Simulation summary

Compound  Symmetry  Case  Functional  Mean bond length at the Ta site for 9-fold coordination [Å]  Mean bond length at the Nb site for 9-fold coordination [Å]
TaNbSb4  P2/m, monoclinic  1/1 superlattice  DFT (PBEsol)  2.913  2.916